K<sub>3</sub>ScH<sub>4</sub>F<sub>2</sub> (#2) by DFT-r2SCAN (remark: doubtful: the cell and its end members may not have kept one structure) => mixing energy relative to K<sub>3</sub>ScF<sub>6</sub> and K<sub>3</sub>ScH<sub>6</sub> in the C2/m structure -1.611 meV/atom